Calculated properties

crystal	symmetry	case	method	result
TiMoN2 (titanium molybdenum nitride)	P-6m2, No. 187	-	r²SCAN	density 7.26 g/cm³; energy above competing phases 77 meV/atom; cohesive energy 6.14 eV/atom; states at Fermi level 0.26 per eV per atom
CoRb2As2O7	P-421m, No. 113	neutral O-site vacancy (V_O)	r2SCAN+U	change of the net moment by a vacancy 0.00 μB
antiperovskite SnCa3O	Pm-3m, No. 221	(1 0 0) surface	r²SCAN	surface energy 1.09 J/m2
ordered Sn0.5Si0.5O2	I41/amd, No. 141	-	r²SCAN	density-of-states mass of the electrons 0.30 mₑ; density-of-states mass of the holes 2.99 mₑ; electrons' least distance to the next band, among the states near their edge 1.94 eV; electron mass in the lightest direction 0.30 mₑ; electron mass in the heaviest direction 0.32 mₑ; distance from the electrons' edge to the other spin's 0.00 eV